DFT results

r²SCAN+rVV10 predicts that the etch step *Y + *OH + HBr(g) → *Y-Br + H2O(g) (HBr turning OH into H2O; once the site has reacted with 1 HBr) on bare (111)-oriented bixbyite Y2O3 surface (1.94 nm² cell) has a product Y-Br bond length (new bond) of 2.95 Å.